Computed values

We ran r²SCAN+rVV10 on a Ge atom (in Cl2Ge; bonded to 2 Cl, and to O and Ru of the surface) of reacted GeCl4 (split into Cl2Ge (on O and Ru) and 2 × Cl (on Ru)) on (0001) face of ruthenium with 25% of its hcp hollows filled by oxygen in a 2×2 superstructure (adsorbed at an areal density of 0.99/nm²) (remark: other products may be lower) and found that its minimum Ge–Cl bond length is 2.14 Å, its d_max(Ge–Cl) is 2.42 Å, its germanium–oxygen bond distance to the surface is 1.84 Å, its germanium–ruthenium bond distance to the surface is 2.39 Å and its height relative to the topmost heavy atom of the surface before adsorption is 1.0 Å.

When Ga-doped m-ZrO₂ (P21/c), 6.25 cat% Ga, with 1.56% compensating O vacancies (epitaxial constraint: polar phase (001), biaxial strain +3%, orientation of lowest energy for this phase, 1 SQS, Zr₃₀Ga₂O₆₃) is calculated with HSE06 on r²SCAN+rVV10 geometries (remark: not checked against measurements), the theoretical electronic band gap (counting any defect levels) is 5.2 eV.

We ran HSE06 + transition-state theory with r²SCAN prefactors on oxygen vacancy in amorphous Ga₂O₃ (structure 3, 180 atoms per cell) (remark: a learned potential made the glass; not checked against measurements) and found that its activation energy of diffusion for the defect in the +2 charge state, 100–400 °C is 1.57 eV and its log10 of the diffusion pre-exponential factor D0 in cm²/s, charge state +2, 100 to 400 °C is -2.2.

When B at the Σ5 symmetric tilt grain boundary on the (310) plane with [001] tilt axis in fcc Rh (solute concentration at the boundary of 1 atom/0.91 nm²) is calculated with RPBE (remark: the same calculation in r2SCAN missed its lab check), the impurity segregation energy at the preferred site with respect to an interstitial position in bulk Rh (negative = exothermic) is -0.92 eV.